## Ga2AlAsSb2 (P3m1), Si substituting for Al, 1 in 4
DFT (PBEsol) results
remark: doubtful
substitution energy: 0.98 eV

## LiSrTiH6 (F-43m), V substituting for Ti, 1 in 4
SevenNet-l3i5 (machine-learned potential) results
substitution energy: 0.35 eV

## NbWS$_4$ (P$\bar{6}$m2, #187), chlorine atom occupying a sulfur lattice site (next to 3 W), 1 of 16 replaced
DFT (r2SCAN) results
remark: doubtful: it includes the strain energy of another functional's geometry
substitution energy: 0.89 eV

## yttrium disilicate (Y$_2$Si$_2$O$_7$) (P2$_1$/m, #11), aluminum atom occupying a silicon lattice site (site 2 of 2), 1 of 8 replaced
DFT (PBEsol) results
substitution energy: 3.03 eV

## PbGe (F$\bar{4}$3m, #216), arsenic atom occupying a germanium lattice site, 1 of 16 replaced
DFT (PBE) results
substitution energy: -0.24 eV

## InGaO$_3$ (Cm, #8), fluorine atom occupying an oxygen lattice site (next to 2 Ga), 1 of 18 replaced
DFT (r2SCAN) results
substitution energy: 0.17 eV

## ZrOS (P213), Cl substituting for S, 1 in 8
WC results
remark: doubtful: it includes the strain energy of another functional's geometry
substitution energy: 0.63 eV

## Mg$_5$ZnO$_6$ (C2/m, #12), chlorine atom occupying an oxygen lattice site (next to 5 Mg and 1 Zn), 1 of 12 replaced
DFT (r2SCAN) results
remark: doubtful: it includes the strain energy of another functional's geometry
substitution energy: 6.99 eV